First-principles data

GaN, complex of the N vacancy and Cd on the Ga site (VN–CdGa), charge +1, spin 1/2, about Cs symmetry, nucleus: Ga with 3 N at 1.89 Å, 3.24 Å from the atom with the most spin by HSE06 hybrid DFT (remark: this charge is never the stable one) → CQ(⁶⁹Ga) 91.5 MHz, electric field gradient asymmetry parameter 0.03, integrated spin magnetization in the atom's Voronoi volume 0.111 electrons, net p-electron spin within the atom's projector augmented-wave sphere 0.025 electrons, d-orbital spin population in the atom's PAW sphere 0.007 electrons